Compound; Symmetry; Case; Theory; Kink relaxation energy (unrelaxed minus relaxed) [meV]; Additional missing neighbours per kink compared with the unkinked step (within 3.20 Å)
rhodium (Rh); Fm-3m, no. 225; step kink (step edge ∥ [1-10]) on the (110) surface, using the kinked (15 17 -3) surface without reconstruction, kink separation 8.0 Å, terraces of width 10.1 Å; GGA-PBEsol; 11; 1